Simulation summary

Crystal; Space group; Case; Functional; Remark; Lowest principal value of the elastic dipole (positive if it expands the crystal) (charge +2, Fermi level at the valence band top) [eV]; Middle principal value of the elastic dipole (positive if it expands the crystal) (charge +2, Fermi level at the valence band top) [eV]; Highest principal value of the elastic dipole (positive if it expands the crystal) (charge +2, Fermi level at the valence band top) [eV]
α-Al2O3; R-3c, #167; F_{O}-C_{O} associate, lowest-energy configuration for each charge state; r²SCAN; "the pair may not be bound; the supercell may bias an open shell's anisotropy; not checked against measurements"; 5.2; 9.0; 24.5